DFT results

Compound & Space group & Method & Minimum interatomic distance [Å] \\
\hline
monoclinic MgZn$_2$O$_3$ & No. 5 & DFT (PBEsol) & 1.965 \\
monoclinic Ni$_2$PdSb$_4$ & No. 12 & DFT (PBEsol) & 2.605 \\
monoclinic Pd$_2$TeSe$_3$ & No. 4 & DFT (PBEsol) & 2.534 \\
monoclinic AgCuS$_2$ & No. 14 & DFT (PBE) & 2.273 \\
monoclinic BiSb$_3$S$_2$Te$_4$ & No. 8 & DFT (PBE) & 2.596 \\
monoclinic CoNiGeSi & No. 11 & DFT (PBEsol) & 2.232 \\
monoclinic Pb$_5$S$_4$Te & No. 12 & DFT (PBE) & 2.935 \\
monoclinic NbWSi$_4$ & No. 12 & DFT (PBEsol) & 2.624 \\
monoclinic TiMoSi$_2$ & No. 11 & DFT (PBEsol) & 2.485 \\
NiTi & P21/m & DFT (PBEsol) & 2.497 \\
IrPtSi2 & P21/m & DFT (PBEsol) & 2.392 \\
Fe2PtNi & C2/m & DFT (PBE) & 2.516 \\